Relaxed structures from a DFT study of Co on Ga's site at the threading edge (a-type) dislocation in GaN (P63mc)

They can include metastable forms and reference structures, such as a clean host or a free molecule. Learned potentials proposed many of the starting structures, and made any amorphous part.

The defect in the dipole's cell (CoGa339N340, net moment 4 μB), relaxed in r2SCAN:
680
Lattice="27.1054 0 -0.0001 1.511 27.6512 -0.0001 0 0 10.3674" pbc="T T T"
Ga 16.188 1.613 -0.001
Ga 22.859 1.603 -0.001
Ga 12.819 1.768 -0.001
Ga 26.247 1.754 0
Ga 2.555 1.934 0
Ga 9.426 1.945 -0.001
Ga 4.121 4.735 0.001
Ga 7.867 4.752 0.001
Ga 17.974 9.808 0.002
Ga 21.074 9.774 0.002
Ga 14.911 9.945 0.001
Ga 24.166 9.851 0.002
Ga 27.195 10.046 0.001
Ga 11.896 10.132 0.001
Ga 19.52 12.544 0.003
Ga 22.58 12.566 0.003
Ga 16.497 12.694 0.001
Ga 25.589 12.766 0.001
Ga 13.502 12.898 0
Ga 1.445 13.059 -0.001
Ga 10.528 13.126 0
Ga 4.453 13.268 -0.001
Ga 7.515 13.289 -0.001
Ga 21.039 15.258 0.001
Ga 18.054 15.423 0.001
Ga 24.019 15.467 0.001
Ga 15.081 15.666 0.001
Ga 26.98 15.769 0.001
Ga 12.082 15.864 0.002
Ga 2.896 15.975 0.002
Ga 9.048 16.018 0.002
Ga 5.971 16.06 0.001
Ga 16.736 18.417 0.005
Ga 25.326 18.479 0.006
Ga 13.704 18.606 0.003
Ga 1.269 18.685 0.005
Ga 10.626 18.747 0.002
Ga 4.377 18.797 0.003
Ga 18.852 21.111 0.002
Ga 23.207 21.134 0.001
Ga 26.497 21.334 0
Ga 12.34 21.446 -0.001
Ga 2.652 21.489 0.002
Ga 5.894 21.556 0.006
Ga 21.031 23.699 0.006
Ga 17.527 23.896 0.004
Ga 24.543 23.915 0.005
Ga 14.144 24.076 0
Ga 27.945 24.101 0.002
Ga 4.195 24.243 0.002
Ga 7.506 24.283 -0.001
Ga 19.345 26.493 -0.001
Ga 22.718 26.495 0
Ga 15.94 26.661 0.001
Ga 26.138 26.666 0.002
Ga 2.441 26.842 0.002
Ga 12.553 26.836 0
Ga 5.834 26.992 0
N 17.977 9.816 1.947
N 21.078 9.779 1.946
N 24.171 9.859 1.946
N 14.906 9.955 1.948
N 11.878 10.146 1.946
N 27.211 10.055 1.944
N 3.036 10.379 1.925
N 8.943 10.42 1.925
N 5.989 10.652 1.901
N 19.527 12.561 1.938
N 22.574 12.582 1.937
N 16.504 12.706 1.942
N 25.583 12.776 1.94
N 13.51 12.917 1.945
N 1.436 13.069 1.938
N 10.534 13.137 1.939
N 4.44 13.298 1.93
N 7.527 13.318 1.93
N 21.038 15.293 1.921
N 18.048 15.43 1.933
N 24.023 15.473 1.932
N 15.085 15.686 1.945
N 26.974 15.784 1.942
N 12.09 15.88 1.944
N 2.887 15.992 1.94
N 9.061 16.033 1.941
N 5.973 16.078 1.94
N 19.573 18.109 1.911
N 22.488 18.127 1.911
N 16.694 18.441 1.942
N 25.364 18.499 1.941
N 13.687 18.621 1.945
N 1.285 18.697 1.945
N 4.384 18.803 1.946
N 7.526 18.827 1.936
N 10.628 18.755 1.945
N 18.589 21.155 1.931
N 23.464 21.176 1.93
N 15.494 21.3 1.95
N 9.125 21.523 1.945
N 19.52 1.532 1.964
N 16.191 1.588 1.965
N 22.856 1.575 1.965
N 12.817 1.745 1.965
N 26.249 1.727 1.965
N 2.56 1.91 1.968
N 9.421 1.924 1.968
N 5.995 2.086 1.974
N 17.881 4.279 1.96
N 21.164 4.265 1.96
N 24.472 4.335 1.961
N 14.585 4.371 1.961
N 0.73 4.495 1.964
N 11.242 4.535 1.964
N 4.168 4.707 1.972
N 7.818 4.726 1.973
N 19.524 7.01 1.954
N 22.734 7.031 1.954
N 16.322 7.074 1.955
N 25.956 7.145 1.955
N 13.12 7.213 1.956
N 2.093 7.361 1.953
N 9.892 7.413 1.954
N 5.211 7.797 1.952
N 6.78 7.808 1.952
N 26.576 21.343 1.95
N 12.32 21.445 1.952
N 2.672 21.484 1.954
N 5.883 21.557 1.968
N 21.03 23.639 1.982
N 17.513 23.885 1.969
N 24.556 23.901 1.97
N 14.136 24.061 1.961
N 27.953 24.082 1.963
N 4.195 24.226 1.963
N 10.805 24.205 1.96
N 7.507 24.267 1.96
N 19.35 26.461 1.97
N 22.713 26.462 1.971
N 15.939 26.636 1.966
N 26.139 26.637 1.966
N 2.441 26.815 1.965
N 12.553 26.812 1.964
N 5.831 26.967 1.967
N 9.179 26.967 1.966
Ga 19.916 19.934 2.496
Ga 22.142 19.951 2.495
Ga 17.85 0.674 2.591
Ga 21.191 0.673 2.591
Ga 14.471 0.826 2.592
Ga 24.584 0.824 2.593
Ga 0.887 1.001 2.594
Ga 11.084 1.002 2.593
Ga 4.308 1.17 2.592
Ga 7.68 1.171 2.591
Ga 16.216 3.438 2.592
Ga 19.52 3.381 2.592
Ga 22.83 3.423 2.592
Ga 12.88 3.587 2.592
Ga 26.185 3.565 2.593
Ga 2.483 3.751 2.597
Ga 9.498 3.768 2.596
Ga 5.995 3.966 2.597
Ga 17.908 6.123 2.593
Ga 21.135 6.107 2.593
Ga 14.685 6.216 2.592
Ga 24.374 6.177 2.592
Ga 0.529 6.332 2.591
Ga 11.449 6.377 2.591
Ga 3.819 6.532 2.592
Ga 8.175 6.553 2.593
Ga 19.52 8.848 2.595
Ga 16.401 8.916 2.596
Ga 22.65 8.869 2.595
Ga 25.758 8.981 2.596
Ga 13.324 9.057 2.596
Ga 1.701 9.188 2.597
Ga 10.291 9.247 2.597
Ga 4.611 9.555 2.59
Ga 7.378 9.571 2.589
Ga 17.98 11.649 2.595
Ga 21.058 11.608 2.594
Ga 24.132 11.691 2.595
Ga 14.946 11.799 2.594
Ga 27.153 11.897 2.593
Ga 11.947 11.998 2.593
Ga 3.009 12.2 2.592
Ga 8.973 12.242 2.592
Ga 5.989 12.409 2.592
Ga 19.513 14.377 2.592
Ga 22.575 14.398 2.592
Ga 16.5 14.539 2.592
Ga 25.583 14.607 2.592
Ga 13.526 14.765 2.592
Ga 1.439 14.9 2.593
Ga 10.532 14.969 2.592
Ga 4.449 15.103 2.594
Ga 7.509 15.123 2.593
Ga 21.037 17.09 2.576
Ga 18.058 17.248 2.588
Ga 24.014 17.289 2.588
Ga 15.132 17.531 2.593
Ga 26.937 17.62 2.594
Ga 12.119 17.717 2.592
Ga 2.862 17.814 2.594
Ga 5.959 17.903 2.592
Ga 9.057 17.858 2.594
Ga 16.985 20.263 2.588
Ga 25.079 20.313 2.589
Ga 13.862 20.452 2.587
Ga 28.218 20.519 2.59
Ga 4.3 20.627 2.594
Ga 10.696 20.583 2.591
Co 7.498 20.66 2.58
Ga 19.159 22.913 2.593
Ga 22.904 22.931 2.593
Ga 15.763 23.119 2.585
Ga 26.315 23.157 2.587
Ga 2.559 23.312 2.59
Ga 12.433 23.276 2.587
Ga 5.863 23.389 2.593
Ga 9.138 23.362 2.589
Ga 21.031 25.545 2.589
Ga 17.599 25.719 2.591
Ga 24.471 25.732 2.592
Ga 14.205 25.895 2.591
Ga 27.883 25.912 2.593
Ga 10.835 26.049 2.59
Ga 4.165 26.065 2.592
Ga 7.506 26.11 2.591
N 17.912 6.127 4.546
N 21.128 6.114 4.546
N 14.71 6.216 4.545
N 24.349 6.182 4.545
N 0.448 6.323 4.541
N 11.534 6.364 4.542
N 3.562 6.49 4.522
N 8.437 6.51 4.522
N 19.516 8.843 4.539
N 16.403 8.906 4.539
N 22.644 8.863 4.539
N 13.341 9.042 4.538
N 25.742 8.969 4.536
N 1.663 9.167 4.532
N 10.333 9.223 4.533
N 4.54 9.539 4.502
N 7.454 9.556 4.502
N 17.969 11.631 4.534
N 21.057 11.595 4.533
N 24.141 11.674 4.533
N 14.939 11.782 4.536
N 27.159 11.882 4.534
N 11.943 11.978 4.537
N 3.005 12.194 4.524
N 8.979 12.235 4.524
N 5.99 12.372 4.512
N 19.5 14.349 4.523
N 22.589 14.37 4.523
N 16.494 14.527 4.531
N 25.591 14.597 4.53
N 13.518 14.746 4.537
N 1.445 14.89 4.532
N 10.523 14.959 4.534
N 4.454 15.084 4.528
N 7.501 15.105 4.528
N 21.038 17.014 4.493
N 18.084 17.245 4.517
N 23.991 17.288 4.517
N 15.149 17.517 4.538
N 26.921 17.611 4.536
N 12.121 17.708 4.539
N 2.856 17.807 4.537
N 9.048 17.85 4.538
N 5.948 17.887 4.534
N 20.246 19.857 4.544
N 21.815 19.869 4.544
N 17.134 20.251 4.546
N 24.932 20.305 4.545
N 13.906 20.45 4.548
N 28.174 20.521 4.548
N 4.287 20.635 4.548
N 10.703 20.59 4.547
N 7.493 20.662 4.544
N 9.144 23.387 4.548
N 17.846 0.697 4.559
N 21.195 0.698 4.559
N 14.471 0.85 4.556
N 24.584 0.853 4.557
N 0.885 1.03 4.558
N 11.085 1.027 4.558
N 4.312 1.204 4.562
N 7.675 1.203 4.562
N 19.519 3.397 4.553
N 22.828 3.442 4.553
N 16.217 3.454 4.553
N 12.888 3.602 4.553
N 26.177 3.585 4.553
N 2.47 3.766 4.561
N 9.512 3.779 4.561
N 5.995 4.026 4.574
N 19.208 22.939 4.565
N 22.858 22.959 4.565
N 15.784 23.129 4.556
N 26.295 23.171 4.556
N 2.552 23.331 4.554
N 12.44 23.292 4.552
N 5.858 23.405 4.553
N 21.031 25.579 4.566
N 17.604 25.74 4.559
N 24.466 25.756 4.56
N 14.208 25.918 4.556
N 27.881 25.94 4.557
N 4.167 26.092 4.558
N 7.504 26.133 4.556
N 10.833 26.076 4.556
Ga 4.885 7.715 5.086
Ga 7.111 7.731 5.088
Ga 16.188 1.613 5.183
Ga 19.52 1.554 5.183
Ga 22.859 1.603 5.183
Ga 12.819 1.768 5.183
Ga 26.246 1.754 5.184
Ga 2.554 1.935 5.184
Ga 9.426 1.945 5.183
Ga 5.995 2.12 5.181
Ga 17.881 4.293 5.182
Ga 21.162 4.281 5.182
Ga 14.592 4.385 5.18
Ga 24.465 4.354 5.181
Ga 0.71 4.509 5.178
Ga 11.263 4.545 5.178
Ga 4.121 4.735 5.185
Ga 7.867 4.752 5.185
Ga 19.522 7.014 5.183
Ga 22.72 7.036 5.182
Ga 16.334 7.076 5.181
Ga 25.911 7.146 5.18
Ga 13.167 7.21 5.179
Ga 1.946 7.353 5.18
Ga 10.043 7.401 5.18
Ga 17.974 9.808 5.185
Ga 21.074 9.774 5.186
Ga 14.911 9.945 5.185
Ga 24.166 9.851 5.186
Ga 27.195 10.046 5.185
Ga 11.896 10.132 5.184
Ga 3.013 10.377 5.179
Ga 8.969 10.417 5.179
Ga 5.99 10.576 5.168
Ga 19.52 12.544 5.186
Ga 22.58 12.566 5.187
Ga 16.497 12.694 5.185
Ga 25.589 12.766 5.185
Ga 13.502 12.898 5.184
Ga 1.444 13.059 5.183
Ga 10.528 13.126 5.184
Ga 4.453 13.268 5.183
Ga 7.515 13.289 5.183
Ga 21.039 15.258 5.184
Ga 18.054 15.423 5.184
Ga 24.019 15.467 5.185
Ga 15.081 15.666 5.185
Ga 26.98 15.769 5.185
Ga 12.082 15.865 5.186
Ga 2.895 15.975 5.186
Ga 9.047 16.017 5.185
Ga 5.97 16.058 5.183
Ga 19.648 18.094 5.182
Ga 22.415 18.112 5.182
Ga 16.735 18.417 5.189
Ga 25.326 18.479 5.189
Ga 13.703 18.606 5.187
Ga 1.269 18.685 5.189
Ga 10.625 18.748 5.186
Ga 4.376 18.798 5.187
Ga 7.503 18.823 5.177
Ga 18.852 21.111 5.185
Ga 23.207 21.134 5.185
Ga 15.577 21.287 5.183
Ga 26.495 21.334 5.184
Ga 12.34 21.447 5.183
Ga 2.649 21.49 5.186
Ga 9.113 21.544 5.176
Ga 5.884 21.562 5.182
Ga 21.031 23.699 5.189
Ga 17.527 23.896 5.188
Ga 24.542 23.915 5.189
Ga 14.145 24.076 5.183
Ga 27.944 24.101 5.186
Ga 4.193 24.245 5.186
Ga 10.809 24.225 5.181
Ga 7.505 24.284 5.184
Ga 19.345 26.493 5.183
Ga 22.718 26.495 5.183
Ga 15.941 26.661 5.185
Ga 26.138 26.666 5.186
Ga 2.44 26.843 5.186
Ga 12.554 26.837 5.184
Ga 5.834 26.993 5.183
Ga 9.175 26.99 5.183
N 19.52 1.532 7.148
N 16.192 1.588 7.149
N 22.857 1.575 7.149
N 12.817 1.746 7.148
N 26.249 1.727 7.149
N 17.881 4.279 7.144
N 21.164 4.265 7.143
N 24.472 4.335 7.145
N 14.586 4.372 7.145
N 0.73 4.495 7.147
N 11.242 4.535 7.148
N 19.524 7.01 7.138
N 22.734 7.031 7.138
N 16.322 7.075 7.139
N 25.955 7.145 7.139
N 13.12 7.213 7.14
N 2.093 7.361 7.137
N 9.892 7.413 7.137
N 5.211 7.797 7.135
N 6.78 7.808 7.136
N 17.977 9.816 7.131
N 21.078 9.78 7.13
N 24.171 9.859 7.129
N 14.906 9.956 7.132
N 11.878 10.146 7.13
N 27.211 10.055 7.127
N 3.035 10.378 7.108
N 8.943 10.42 7.108
N 5.988 10.652 7.085
N 19.526 12.561 7.122
N 22.574 12.582 7.121
N 16.504 12.706 7.126
N 25.582 12.776 7.124
N 13.509 12.917 7.129
N 1.436 13.069 7.122
N 10.533 13.137 7.123
N 4.438 13.296 7.114
N 7.527 13.317 7.114
N 21.037 15.293 7.105
N 18.048 15.43 7.117
N 24.023 15.473 7.116
N 15.084 15.686 7.128
N 26.974 15.784 7.126
N 12.089 15.881 7.127
N 2.886 15.992 7.124
N 9.059 16.033 7.124
N 5.97 16.071 7.123
N 19.573 18.109 7.095
N 22.487 18.127 7.094
N 16.694 18.441 7.125
N 25.364 18.499 7.125
N 13.686 18.622 7.129
N 1.284 18.697 7.129
N 4.382 18.804 7.13
N 7.51 18.823 7.126
N 10.624 18.758 7.129
N 18.589 21.155 7.114
N 23.464 21.176 7.114
N 15.493 21.3 7.133
N 26.578 21.343 7.134
N 12.317 21.448 7.136
N 2.676 21.485 7.139
N 9.114 21.538 7.133
N 5.895 21.553 7.137
N 14.137 24.062 7.145
N 27.953 24.082 7.146
N 4.196 24.224 7.147
N 10.808 24.21 7.143
N 7.506 24.268 7.145
N 15.94 26.637 7.149
N 2.441 26.814 7.149
N 12.554 26.814 7.148
N 2.559 1.91 7.151
N 9.421 1.924 7.151
N 5.994 2.086 7.158
N 4.168 4.707 7.156
N 7.818 4.726 7.157
N 21.03 23.639 7.166
N 17.513 23.885 7.153
N 24.556 23.9 7.153
N 19.35 26.461 7.154
N 22.713 26.462 7.154
N 26.139 26.637 7.15
N 5.83 26.967 7.151
N 9.179 26.967 7.15
Ga 19.915 19.935 7.679
Ga 22.142 19.951 7.679
Ga 17.85 0.674 7.775
Ga 21.192 0.673 7.775
Ga 14.471 0.826 7.776
Ga 24.584 0.824 7.777
Ga 0.887 1 7.778
Ga 11.084 1.003 7.777
Ga 4.307 1.17 7.775
Ga 7.68 1.172 7.775
Ga 16.216 3.438 7.775
Ga 19.52 3.381 7.776
Ga 22.83 3.423 7.776
Ga 12.88 3.588 7.776
Ga 26.185 3.565 7.776
Ga 2.483 3.751 7.781
Ga 9.498 3.768 7.78
Ga 5.995 3.966 7.781
Ga 17.908 6.123 7.776
Ga 21.135 6.107 7.776
Ga 14.685 6.217 7.776
Ga 24.374 6.177 7.776
Ga 0.529 6.332 7.775
Ga 11.449 6.377 7.775
Ga 3.819 6.532 7.776
Ga 8.175 6.553 7.777
Ga 19.52 8.848 7.779
Ga 16.401 8.916 7.779
Ga 22.65 8.869 7.779
Ga 25.758 8.981 7.78
Ga 13.324 9.058 7.779
Ga 1.701 9.187 7.781
Ga 10.291 9.247 7.78
Ga 4.611 9.554 7.774
Ga 7.378 9.571 7.773
Ga 17.979 11.649 7.779
Ga 21.058 11.608 7.778
Ga 24.132 11.691 7.778
Ga 14.945 11.799 7.778
Ga 27.153 11.897 7.777
Ga 11.946 11.998 7.776
Ga 3.008 12.199 7.776
Ga 8.973 12.242 7.776
Ga 5.989 12.408 7.775
Ga 19.512 14.377 7.775
Ga 22.575 14.398 7.775
Ga 16.5 14.539 7.776
Ga 25.583 14.607 7.775
Ga 13.525 14.766 7.776
Ga 1.438 14.9 7.776
Ga 10.53 14.97 7.776
Ga 4.448 15.1 7.778
Ga 7.508 15.121 7.777
Ga 21.037 17.09 7.76
Ga 18.058 17.248 7.772
Ga 24.014 17.29 7.772
Ga 15.131 17.532 7.776
Ga 26.937 17.62 7.777
Ga 12.116 17.719 7.776
Ga 2.861 17.815 7.778
Ga 5.953 17.893 7.774
Ga 9.053 17.858 7.773
Ga 16.984 20.263 7.772
Ga 25.08 20.313 7.773
Ga 13.86 20.453 7.77
Ga 28.22 20.519 7.773
Ga 4.306 20.63 7.775
Ga 10.692 20.588 7.769
Ga 7.503 20.652 7.767
Ga 19.159 22.913 7.777
Ga 22.904 22.931 7.777
Ga 15.763 23.119 7.769
Ga 26.315 23.157 7.771
Ga 2.56 23.312 7.774
Ga 12.434 23.278 7.771
Ga 5.863 23.385 7.775
Ga 9.144 23.371 7.771
Ga 21.031 25.545 7.773
Ga 17.599 25.719 7.775
Ga 24.471 25.732 7.776
Ga 14.206 25.895 7.775
Ga 27.884 25.912 7.776
Ga 4.166 26.063 7.776
Ga 7.505 26.111 7.774
Ga 10.837 26.051 7.774
N 17.846 0.697 9.742
N 21.195 0.698 9.742
N 14.471 0.85 9.74
N 24.584 0.852 9.74
N 0.886 1.029 9.742
N 11.085 1.026 9.742
N 4.312 1.204 9.746
N 7.675 1.203 9.746
N 19.519 3.396 9.737
N 22.828 3.442 9.737
N 16.217 3.454 9.737
N 12.888 3.602 9.737
N 26.177 3.585 9.737
N 2.47 3.765 9.745
N 9.512 3.779 9.745
N 17.912 6.127 9.73
N 21.128 6.114 9.73
N 14.71 6.216 9.729
N 24.349 6.182 9.728
N 0.448 6.323 9.725
N 11.534 6.364 9.726
N 3.562 6.49 9.706
N 8.437 6.51 9.706
N 19.516 8.843 9.723
N 16.403 8.906 9.723
N 22.644 8.863 9.722
N 13.341 9.042 9.722
N 25.742 8.969 9.72
N 1.663 9.167 9.716
N 10.333 9.223 9.717
N 4.54 9.539 9.686
N 7.454 9.556 9.686
N 17.969 11.631 9.718
N 21.057 11.595 9.717
N 24.141 11.674 9.716
N 14.939 11.782 9.72
N 27.159 11.882 9.717
N 11.943 11.978 9.72
N 3.005 12.194 9.708
N 8.979 12.235 9.708
N 5.99 12.372 9.696
N 19.501 14.349 9.707
N 22.589 14.37 9.706
N 16.494 14.527 9.715
N 25.591 14.597 9.714
N 13.518 14.746 9.721
N 1.445 14.89 9.715
N 10.524 14.958 9.717
N 4.455 15.085 9.712
N 7.501 15.105 9.712
N 21.039 17.014 9.677
N 18.084 17.245 9.701
N 23.991 17.288 9.701
N 15.15 17.517 9.721
N 26.921 17.611 9.72
N 12.122 17.708 9.723
N 2.856 17.807 9.721
N 9.051 17.849 9.718
N 5.948 17.887 9.718
N 20.246 19.858 9.728
N 21.815 19.869 9.728
N 17.135 20.251 9.729
N 24.933 20.305 9.729
N 13.906 20.45 9.731
N 28.176 20.521 9.732
N 4.293 20.636 9.733
N 10.705 20.588 9.726
N 7.5 20.657 9.723
N 19.208 22.939 9.749
N 22.858 22.959 9.748
N 15.784 23.129 9.74
N 26.295 23.171 9.74
N 2.553 23.33 9.738
N 12.439 23.292 9.736
N 5.861 23.399 9.739
N 9.144 23.385 9.733
N 21.031 25.579 9.75
N 17.604 25.74 9.743
N 24.466 25.756 9.743
N 14.208 25.918 9.74
N 27.881 25.94 9.741
N 4.169 26.09 9.742
N 7.504 26.133 9.739
N 10.833 26.075 9.74
N 5.995 4.026 9.757
Ga 4.885 7.715 10.27
Ga 7.111 7.731 10.271
Ga 19.52 1.554 10.366
Ga 5.995 2.12 10.364
Ga 17.881 4.293 10.365
Ga 21.162 4.281 10.366
Ga 14.592 4.385 10.364
Ga 24.465 4.354 10.364
Ga 0.71 4.509 10.362
Ga 11.262 4.545 10.361
Ga 19.522 7.014 10.366
Ga 22.72 7.036 10.366
Ga 16.334 7.076 10.365
Ga 25.911 7.146 10.364
Ga 13.167 7.21 10.363
Ga 1.946 7.353 10.364
Ga 10.043 7.401 10.364
Ga 3.013 10.377 10.363
Ga 8.969 10.417 10.363
Ga 5.99 10.576 10.351
Ga 19.648 18.094 10.365
Ga 22.416 18.112 10.366
Ga 7.508 18.819 10.364
Ga 15.577 21.286 10.366
Ga 9.118 21.54 10.363
Ga 10.808 24.224 10.366
Ga 9.176 26.99 10.366
